With HSE06, we obtain for a (001) slab of post-perovskite MgGeO3 [Cmcm, orthorhombic] (terminated by half a layer of MgO over O, from the bulk band edges) an IP of 10.6 eV.
Calculations on the (100) surface of Mg4CdS5 [I-4m2] (ending in Mg4CdS5 over Mg4CdS5, from the bulk band edges) with r2SCAN yield an IP of 6.6 eV.
Calculations on the point defect V_Pt in TmPtSb [F-43m, cubic] (growth conditions most conducive to defect formation) with r2SCAN with HSE06 band edges yield a formation energy at the VBM for charge state 0 of 0.58 eV.
Calculations on Pt_i migration in zinc blende InP (net charge 0) with CCSD(T) embedded in RPA+ (remark: The region's orbitals weren't clearly set apart from the rest in both structures, so the two regions may not be alike) yield an activation energy for 3D migration of 0.87 eV.
With r2SCAN with HSE06 band edges, we obtain for the point defect Vac_V in sulvanite-type Cu3VSe4 (remark: further charges may be stable) a number of unpaired electrons in the +1 charge state of 0.00, a number of unpaired electrons in the 0 charge state of 1, a number of unpaired electrons in the -1 charge state of 2 and a number of unpaired electrons in the -2 charge state of 3.
With r2SCAN with HSE06 band edges, we obtain for the point defect Al_Si in spurrite Ca5Si2O8(CO3) (on the 4e position, fractional coordinates 0.44, 0.22, 0.37) (remark: further charges may be stable) an acceptor ionization energy (-/0) of 1.66 eV and a (-/0) level's depth below the conduction band minimum of 4.73 eV.
Calculations on Se vacancy in YSiSe3 [P21/c] (site 4e at 0.28 0.69 0.93, in the growth that favours it most) with r2SCAN with HSE06 band edges (remark: further charges may be stable) yield a formation energy at the VBM for charge state -4 of 10.93 eV.
With r2SCAN+U, we obtain for a random alloy of GdV0.125Ga0.875O3 [Pnma] an average magnitude of the local Gd spin moment (atomic spheres) of 6.86 μ_B and an average magnitude of the local V spin moment (atomic spheres) of 1.49 μ_B.